We ran r2SCAN meta-GGA on ZnZrN2 (P63mc) and found that its calculated band gap is 2.3 eV.